Calculated properties

PET-MAD corrected by r2SCAN, by classical dynamics predicts that Na11Sb3S16 (#1) (element: Na, temperature: 600, vacancies: 2) has a log10 of Na's tracer diffusion coefficient (or its upper limit) at 600 K with 2% of its sites empty, in dynamics under a potential corrected by DFT of -5.10 cm²/s, a log ionic conductivity of Na (or its upper limit) at 600 K with 2% of its sites empty of -0.12 log₁₀ of S/cm and an activation energy of Na's diffusion with 2% of its sites empty, in dynamics under a potential corrected by DFT of 0.20 eV.
PET-MAD corrected by r2SCAN+rVV10, by classical dynamics gives Na5VWSe8 (#5) (element: Na, temperature: 600, vacancies: 2) a log10 of Na's tracer diffusion coefficient (or its upper limit) at 600 K with 2% of its sites empty, in dynamics under a potential corrected by DFT of -4.88 cm²/s, a log ionic conductivity of Na (or its upper limit) at 600 K with 2% of its sites empty of -0.02 log₁₀ of S/cm and an activation energy of Na's diffusion with 2% of its sites empty, in dynamics under a potential corrected by DFT of 0.12 eV.
PET-MAD corrected by r2SCAN+rVV10, by classical dynamics gives Na3TaSe4 (#217) (element: Na, temperature: 600, vacancies: 2) a log10 of Na's tracer diffusion coefficient (or its upper limit) at 600 K with 2% of its sites empty, in dynamics under a potential corrected by DFT of -5.62 cm²/s and a log ionic conductivity of Na (or its upper limit) at 600 K with 2% of its sites empty of -0.51 log₁₀ of S/cm.
PET-MAD corrected by r2SCAN, by classical dynamics predicts that calcium ferrite-type NaScTiO4 (element: Na, temperature: 600, vacancies: 2) (remark: an upper limit) has a log10 of Na's tracer diffusion coefficient (or its upper limit) at 600 K with 2% of its sites empty, in dynamics under a potential corrected by DFT of -7.79 cm²/s and a log ionic conductivity of Na (or its upper limit) at 600 K with 2% of its sites empty of -3.21 log₁₀ of S/cm.
PET-OMAD corrected by PBEsol, by classical dynamics gives Na7O2(PO4) (#9) (element: Na, temperature: 600, vacancies: 2) (remark: an upper limit) a log10 of Na's tracer diffusion coefficient (or its upper limit) at 600 K with 2% of its sites empty, in dynamics under a potential corrected by DFT of -6.30 cm²/s and a log10 of Na's ionic conductivity (or its upper limit) at 600 K with 2% of its sites empty, in dynamics under a potential corrected by DFT of -0.93 S/cm.